Cu(111) with 1.1 Cl per nm² on its terrace, etch step *Cu + *Cl → CuCl(g) (the Cu is an adatom, and takes Cl from the terrace), 0.88 nm² cell by r2SCAN+rVV10 -> r(Cu-Cl) at the TS, bond formed 3.03 Å, length of the shortest of 3 scissile Cu-Cl bonds in the transition-state geometry 2.34 Å, length of the longest of 3 scissile Cu-Cl bonds in the transition-state geometry 3.93 Å, lower bound for the TS imaginary mode (magnitude) 67 cm⁻¹